First-principles data

a free-standing (112) film of 8 cation layers cut from tetragonal (P42/nmc) Hf0.5Zr0.5O2, indexed on a 3.6 × 3.6 × 5.2 Å cell, Hf and Zr in alternate planes, with 3 H2O taken up on each face per 37 Å² cell; PBEsol on r²SCAN+rVV10 geometries (remark: not checked against measurements; it may have no barrier to the lower form; only metastable); relative energy ΔE taking the bulk m-phase (P21/c) and isolated H2O at 0 K as zero 12.7 meV per cation